Calculated properties

r2SCAN predicts that a random alloy of ZnSn0.625Si0.375P2 (space group I-42d) has an average volume per atom of 21.2 Å³/atom.

r²SCAN+rVV10 predicts that the (101) face of YZrSb (space group I4/mmm) (top layer a half layer of Zr, then Y) has a surface energy of 1.66 J m-2.

r2SCAN gives the (10-10) face of Mg5Rh2 (space group P6_3/mmc) (top layer a half layer of Mg, then Mg) a surface energy of 1.11 J m-2.

HSE06 gives the (010) face of Cu(OH)F (copper hydroxide fluoride) (space group P2_1/c) (top layer CuF, then OH, from the bulk band edges) an electron affinity of 3.39 eV.

HSE06 gives the (10-10) face of Y2O2(CN2) (yttrium dioxymonocyanamide) (space group P-3m1) (top layer a half layer of CN2, then YO, from the bulk band edges) an electron affinity of 1.33 eV.

r²SCAN+U predicts that the (010) face of TaVO4 (space group C2/m) (top layer a half layer of TaVO4, then TaVO4) has a surface energy of 1.07 J m-2.

r²SCAN+rVV10 with HSE06 band edges predicts that a Ba-for-Au substitution in La3Au3Bi4 (space group I-43d) has a trap level Et − Ev (+/0) of 0.77 eV and a trap depth Ec − Et (+/0) of 0.00 eV.

r2SCAN gives the (111) face of cubic thorium oxide (top layer O, then Th) an O surface-atom displacement along the outward normal, referenced to the slab center of -0.08 Å.

r2SCAN gives the (110) face of Sc3ZnO (space group Pm-3m) (top layer a half layer of Sc, then ScZnO) a vacuum work function of 2.79 eV.

r2SCAN predicts that the (101) face of BaIrSn3 (space group I4mm) (top layer a half layer of Ba, then Sn and Sn) has a vacuum work function of 2.78 eV.

HSE06 predicts that a Tb-for-Ag substitution in AgMg2InSe4 (space group Cm) (remark: further charges may be stable; 4f levels left out) has a trap level Et − Ev (2+/+) of 1.05 eV, a trap depth Ec − Et (2+/+) of 0.11 eV, a trap level Et − Ev (+/0) of 1.13 eV and a trap depth Ec − Et (+/0) of 0.03 eV.

r²SCAN+rVV10 predicts that the (010) face of ScSe2 (space group P-1) (top layer Se, then Se and Sc) has a work of cleavage of 22.7 meV/Å² and a direction-averaged surface stress (tensile positive) of 0.1 N/m.

r²SCAN with HSE06 band edges gives interstitial Sc in YSc3O6 (space group Ia-3) (remark: further charges may be stable) a ZPL energy for hole capture by the +2 charge state of 4.07 eV, a reorganization energy for hole capture by the q = +2 defect of 0.71 eV, a mean energy of the phonons coupled to hole capture by a centre of charge +2 of 72 meV, a lower-bound estimate of the Huang–Rhys parameter S for hole trapping in charge state +2 of 9.8, a crossing-point barrier for nonradiative multiphonon hole capture by the center in charge state +2 of 4.00 eV and a vertical emission energy for radiative hole capture by the +2 state of 3.37 eV.

r2SCAN gives the (001) surface of CaSi2 (space group I41/amd) (ending in half a plane of Ca over Si) a Ca surface-atom displacement along the outward normal, referenced to the slab center of -0.14 Å.

r²SCAN with HSE06 band edges predicts that a Te-for-Sb substitution in MgTa2Ir3Sb3 (space group Cc) (site 4a at 0.27 0.42 0.75, in the growth that favours it most) has a defect formation energy ΔHD,q (q = +1, EF = EV) of 0.44 eV and a defect formation energy ΔHD,q (q = 0, EF = EV) of 1.95 eV.

r²SCAN+rVV10 with HSE06 band edges gives a F-for-Te substitution in stannite-type Cu2HgSiTe4 (in the growth that favours it most) a formation energy with the Fermi level at midgap of 1.77 eV.